{"compound": "SiH4 adsorbed on Ru/Si-terminated CsCl-type RuSi(110) precovered with 3.1 PF3 per nm²", "system": "simulation cell of 0.97 nm² in the surface plane", "method": "r2SCAN+rVV10//rev-vdW-DF2", "remark": "the same calculation in rev-vdW-DF2 missed its lab check on clean surfaces; an adsorbed state may be short-lived; it may split as it lands", "change in adsorbate binding energy from the clean surface (positive = weakened, negative = strengthened) [eV]": 0.39}
{"compound": "bare Cu(100)", "system": "ordered monolayer of the carboxylic acid C13H23F3O2 (R-COOH → RCOO* + ½ H2, R = 12,12,12-trifluorododecyl), 3.94 molecules per nm², 1 per cell", "method": "BEEF-vdW on rev-vdW-DF2 geometries", "remark": "this kind of calculation missed its lab check; such changes were mostly too negative", "change in work function after coating (Δφ) [eV]": 0.55}
{"compound": "bare WC(0001), ending in W", "system": "ordered monolayer of the thiol C18H38S (R-SH → RS* + ½ H2, R = octadecyl), packing density 3.9 molecules/nm², 2 per supercell", "method": "r2SCAN+rVV10 on rev-vdW-DF2 geometries", "remark": "not checked against measurements", "per-molecule reaction energy ΔEr (from the uncoated surface and gaseous reactant, ΔEr < 0 favorable) [eV]": -4.23, "Φ_bare [eV]": 5.15}
{"compound": "Ga-Zn-O in the amorphous phase (Ga:Zn at. ratio 2:1)", "system": "O atom (bonded to 4 Ga; to 3 Ga without the defect; 3.50 Å from the defect) at an O vacancy holding one H (charge -1; as H on metal; the missing O was bonded to 3 Ga; nearest metals Ga at 1.6 Å, Ga at 1.7 Å, Ga at 2.2 Å, Zn at 3.3 Å and Ga at 3.5 Å)", "method": "r²SCAN", "remark": "such values missed their lab check; a learned potential made the glass; metals trap two of the electrons", "oxygen-17 quadrupolar coupling C_Q [MHz]": 3.13, "quadrupole asymmetry parameter η": 0.40}
{"compound": "the reaction AlCpCl2* → AlCpCl* + Cl* on Al/Ru-terminated RuAl(110)", "method": "rev-vdW-DF2", "transition-state Al–Cl bond length for the bond being broken [Å]": 2.61, "absolute value of the transition-state imaginary frequency, frozen slab [cm-1]": 89, "net Bader charge on the adsorbate in the activated complex [e]": -0.41, "change in forward activation energy on including zero-point energy [eV]": -0.02}
{"compound": "gas-phase dissociative ionization e⁻ + SeCl(OtBu) → Se(OtBu) + Cl⁺ + 2 e⁻", "method": "r2SCAN-D4//ωB97X-D3(BJ)", "remark": "not checked against measurements", "thermodynamic threshold (T = 0 K) [eV]": 15.70}
{"compound": "a 6-layer stack of WS2 in AbA CaC AbA CaC AbA BcB stacking", "system": "sites lettered from the bottom, anions in capitals", "method": "LDA", "remark": "not checked against measurements", "energy of the valence band top measured from the vacuum level above [eV]": -5.369, "conduction band edge with respect to the vacuum level above the slab [eV]": -4.440}
{"compound": "Ti-decorated Σ9 (221)[1-10] symmetric tilt grain boundary in bcc W", "system": "on W sites, solute coverage 1.11 atoms/nm²", "method": "r²SCAN", "min. Ti-W interatomic distance, d_min [Å]": 2.74, "Q_Bader of solute Ti [e]": 1.35, "solute-induced expansion normal to the boundary (relative to the clean boundary) [Å]": 0.00}
{"compound": "N_O+H near the a-SiO2/a-InGaZnO4 interface (model 2)", "system": "3.5 Å into the a-InGaZnO4 from interface 2", "method": "HISS", "remark": "one site in one model; not checked against measurements", "E_bind of H (isolated-atom reference, positive = stable against loss of the atom), same charge 0 with and without the atom [eV]": 4.53, "binding energy with respect to atomic H (positive = exothermic binding) at EF = EC of amorphous InGaZnO4 [eV]": 3.22}
{"compound": "beta-gallia", "space_group": "C2/m, no. 12", "system": "indium dopant on a gallium site adjacent to an oxygen vacancy defect, charge +1, spin 1/2, on the Ga site with 4 O at a mean 1.84 Å and the O site with 3 Ga at a mean 1.91 Å, about Cs symmetry, nucleus: Ga with 5 O at 1.90 to 2.03 Å, 3.31 Å from the atom with the most spin, mean of 2 alike", "method": "r2SCAN on HSE06 geometries", "remark": "this charge is never the stable one; the isotropic part lacks core polarization; in a test radical the isotropic part was over 25% off the all-electron value", "A_iso(⁶⁹Ga) [MHz]": 56.2, "axial hyperfine coupling constant b of ⁶⁹Ga (with A∥ = a + 2b) [MHz]": 7.70}
{"compound": "bcc-Mo Σ17(530)[001] STGB (solute: F)", "system": "interstitial occupancy, solute areal density of 3.46×10¹⁴ cm⁻²", "method": "LAK + Landauer transport", "remark": "the same calculation in r2SCAN missed its lab check on pure metals' clean boundaries; the solute changed the boundary's structure; may not be converged", "excess specific resistance relative to the clean boundary [fΩ m²]": 0.090, "RA product [fΩ m²]": 1.03, "mean electron reflectance [%]": 54.3, "Landauer G/A [×10¹⁵ S/m²]": 0.5289}
{"compound": "reconstructed clean monoclinic HfO2(001) after O → 2 Br replacement at a density of 0.9 per nm²", "system": "recoil ejection of Br from the surface, bromine at the very top of the slab, attached through 1 Br–Hf bond, recoiling perpendicularly outward, 0 K, 1.06 nm² cell", "method": "r2SCAN molecular dynamics", "remark": "not checked against measurements", "estimated outward kinetic energy Ek retained by the bromine atom after ejection by a recoil of 6.36 eV [eV]": 0.49, "estimated outward kinetic energy Ek retained by the bromine atom after ejection by a recoil of 7.43 eV [eV]": 1.52}
{"compound": "W atom inserted into amorphous GeSe", "system": "charge state 0, averaged over cells", "method": "r²SCAN", "remark": "not checked against measurements; a learned potential made the glass; a saddle is unconfirmed; a lower path may be missing", "overall barrier to travel 10 Å from the most stable position [eV]": 3.32}
{"compound": "a-InGaZnO (In:Ga:Zn = 3:2:1)", "system": "In atom (with a share of the trapped electrons; neighbours O at 2.12, 2.18, 2.26 and 2.45 Å; nearest metal Ga at 3.10 Å; 1.76 Å from the defect) at an O vacancy (charge 0; the missing O was bonded to 2 In and 1 Ga; nearest metals In at 1.5 Å, In at 1.8 Å, Ga at 2.2 Å, In at 3.6 Å and Ga at 3.7 Å)", "method": "r²SCAN", "remark": "such values missed their lab check, which had only other elements; a learned potential made the glass; the structure isn't a minimum in HSE06", "¹¹⁵In C_Q [MHz]": 224, "quadrupole asymmetry parameter η": 0.33}
{"compound": "H/Ru(0001) (1 ML, fcc hollow)", "system": "C atom (bonded to N and 3 C; one of 2 alike) of intact adsorbed SiH2(NHtBu)2, adsorbed at a surface density of 0.63 × 10¹⁴ per cm²", "method": "r2SCAN on r2SCAN+rVV10 geometries", "remark": "at best metastable, as a reacted form is lower; a charge-transfer final state, so the main line may lie higher", "Q_Bader of C (final state, incl. core-hole charge) [e]": -0.68, "screening electrons gained by the adsorbate with the core hole (Bader count, which overstates charge transfer)": 0.44}
{"compound": "In-Zn-O in the amorphous phase (In:Zn at. ratio 2:1)", "system": "O atom (bonded to 3 In; 3.45 Å from the defect) at an O vacancy (charge +2; the missing O was bonded to 3 In; nearest metals In at 2.4 Å, In at 2.5 Å, Zn at 2.8 Å, In at 3.2 Å and In at 3.4 Å)", "method": "r²SCAN", "remark": "such values missed their lab check; a learned potential made the glass", "oxygen-17 quadrupolar coupling C_Q [MHz]": 4.83, "quadrupole asymmetry parameter η": 0.46}
{"compound": "a bilayer of GaSe-type GaInS2 (S-Ga-In-S from the bottom) on GaSe in AbbA CbbC stacking", "system": "sites lettered from the bottom, anions in capitals, strained to a common lattice", "method": "rev-vdW-DF2", "remark": "not checked against measurements", "calculated E_gap [eV]": 1.2}
{"compound": "reaction Al(CH3CH(CH2)CH3)(MeCp)* → Al(MeCp)* + CH3CH(CH2)CH3* on Al-terminated D023-ZrAl3(110)", "method": "harmonic transition-state theory on r2SCAN+rVV10//rev-vdW-DF2", "remark": "the same calculation in rev-vdW-DF2 missed its lab check on barriers; the saddle has no imaginary mode on a rigid slab", "log10 of the forward rate constant in s⁻¹ at 200 °C": 10.7, "log10 of the forward rate constant in s⁻¹ at 300 °C": 11.0, "log10 of the forward rate constant in s⁻¹ at 400 °C": 11.1, "log10 of the reverse rate constant in s⁻¹ at 300 °C, per site at unit coverages": 8.8}
{"compound": "1L MgBr2 on 1L HfSe2 with parallel alignment and AbC-AbC stacking order", "system": "stacking order: bottom → top, anions: uppercase, in-plane lattices: strained to match", "method": "rev-vdW-DF2", "remark": "not checked against measurements", "potential step ΔV (upper minus lower vacuum) [mV]": 130.4, "interlayer shear frequency ωS in the rigid-layer model [cm-1]": 14.8, "layer-breathing mode (LBM) frequency for rigid layers [cm-1]": 29.6}
{"compound": "free-standing (101) slab of polar orthorhombic (Pca21) Hf0.5Zr0.5O2 with 12 cation layers", "system": "spontaneous polarization along c, Hf/Zr/Hf/Zr plane sequence, 1 OH⁻/37 Å² added to the + face, 1 H⁺/37 Å² to the − face", "method": "r2SCAN+rVV10", "remark": "not checked against measurements; the bare film is only metastable; sensitive to the arrangement of H", "ionisation potential shift relative to the clean slab (measured from the bulk valence band maximum, averaged over the two faces) [eV]": -0.54}
{"compound": "wurtzite zinc(II) oxide", "system": "arsenic dopant on an oxygen site, M_tot = 1 μ_B at q = 0, M_tot = 0 μ_B at q = -1", "method": "HISS + one-dimensional multiphonon theory with HSE06 coupling", "remark": "other routes probably dominate; such values missed their lab check badly, and real capture can be far faster", "direct multiphonon electron capture cross-section at 300 K, charge state 0 [cm²]": 1.2e-17}
{"compound": "bare (111)-oriented platinum surface", "system": "ordered monolayer of the carboxylic acid C12H25NO2 (R-COOH → RCOO* + ½ H2, R = 11-aminoundecyl), packing density 4.28 molecules/nm², 2 per supercell", "method": "r2SCAN+rVV10 on rev-vdW-DF2 geometries", "remark": "not checked against measurements", "per-molecule reaction energy ΔEr (from the uncoated surface and gaseous reactant, ΔEr < 0 favorable) [eV]": -1.37, "Φ_bare [eV]": 5.83}
{"compound": "rutile (titania)", "system": "osmium dopant on a titanium site, charge +1, spin 3/2, about D2h symmetry, nucleus: O with 1 Os at 1.96 Å and 2 Ti at 1.99 to 2.00 Å, 1.96 Å from the atom with the most spin, mean of 2 alike", "method": "HSE06", "¹⁷O A-tensor eigenvalue of smallest magnitude [MHz]": -0.57, "intermediate-magnitude principal value of the ¹⁷O hyperfine tensor [MHz]": -5.01, "¹⁷O A-tensor eigenvalue of largest magnitude [MHz]": 5.26, "core contribution to the ¹⁷O Fermi contact term [MHz]": 3.41}
{"compound": "5-atom In cluster on clean beta-phase Mo2N(001)", "system": "most stable structure located, not reacted with the substrate", "method": "r2SCAN+rVV10", "remark": "this method missed its lab check; the slab's magnetism may be an artefact", "binding energy per atom relative to isolated adatoms (positive = bound) [eV]": 0.15, "E_(N−1) + E1 − EN (adsorbed clusters and isolated adatom) [eV]": 0.17, "average energy per atom needed to remove all atoms of the cluster from the surface to vacuum as free atoms [eV]": 3.29, "reaction energy for dissociation into adsorbed fragments of 3 and 2 atoms [eV]": 0.34}
{"compound": "threefold-coordinated Si atom with one dangling bond and three O neighbours, near the interface between SiO2 and Si0.75Ge0.25(110) strained to the Si lattice", "system": "4.3 Å into the amorphous SiO2 from interface 2, total charge 0, reaction: Si• + HCl → Si-Cl + H", "method": "HISS", "remark": "one path at one site in one model; an end point may not be fully relaxed; not checked against measurements", "formation energy of the initial state from the neutral dangling bond and gas-phase HCl [eV]": 0.72, "energy of the reaction-path end point relative to the neutral dangling bond and HCl at infinite separation [eV]": -0.23, "ΔE(∞), reactants and products each at infinite separation [eV]": -0.28}
{"compound": "amorphous Ga-Zn oxide (Ga:Zn = 1:2)", "system": "O atom (bonded to 2 Ga and 1 Zn at 1.81 to 2.08 Å), defect-free, quenched sample 7", "method": "r2SCAN with semicore states", "remark": "such values missed their lab check; a learned potential made the glass; the sign means little, as η is near 1", "oxygen-17 quadrupolar coupling C_Q [MHz]": -4.83}
{"compound": "the aqueous reaction Si(NH2)(NHSiH3)3 + H2O2 → SiH3(NH2) + Si(NH2)(OOH)(NHSiH3)2", "system": "undissociated molecules at 1 mol/L in pure water, no explicit solvent", "method": "r2SCAN-D4/SMD//B3LYP-D4", "remark": "checked against only a few measurements", "ΔG_rxn at 25 °C [kJ/mol]": -29.6}
{"compound": "vacant Ga site near the interface of pseudomorphic In0.5Ga0.5As on InP(001)", "system": "8.1 Å into the In0.5Ga0.5As from interface 1, at a site bonded to 4 As, Fermi level at the VBM of In0.5Ga0.5As, against α-Ga", "method": "r²SCAN", "remark": "one site in one model; the defect moves or rebonds away from this site; not converged with the cell's size; not checked against measurements", "defect formation energy in charge state +1 [eV]": 2.78}
{"compound": "the reaction C6H6* → cyclo[CCHCHCHCHCH]* + H* on Si/Ti-terminated C54-TiSi2(131) (axes a < b < c)", "method": "optB88-vdW//rev-vdW-DF2", "remark": "the same calculation in rev-vdW-DF2 missed its lab check", "transition-state energy relative to the adsorbed reactant [eV]": 1.47, "apparent activation energy relative to the gas-phase reactant [eV]": 0.05}
{"compound": "gas-phase ion-pair formation e⁻ + Sc(OH)(OiPr)2 → Sc(OH)(OiPr)⁺ + OiPr⁻ + e⁻", "method": "ωB97M-V//ωB97X-D3(BJ)", "remark": "not checked against measurements", "thermodynamic threshold (T = 0 K) [eV]": 8.94}
{"compound": "electron-attachment-induced fragmentation of vapor-phase LaCl2(NiPr2) into LaCl(NiPr2)⁻ and neutral Cl", "method": "B2GP-PLYP-D3(BJ)//ωB97X-D3(BJ)", "remark": "not checked against measurements", "thermodynamic threshold (T = 0 K) [eV]": 4.61}
{"compound": "In-Ga-O in the amorphous phase (In:Ga at. ratio 2:1)", "system": "O atom (bonded to 2 In and 1 Ga at 1.87 to 2.29 Å), defect-free quenched configuration #8", "method": "LAK on r2SCAN geometries", "remark": "such values missed their lab check; a learned potential made the glass", "oxygen-17 quadrupolar coupling C_Q [MHz]": 4.11}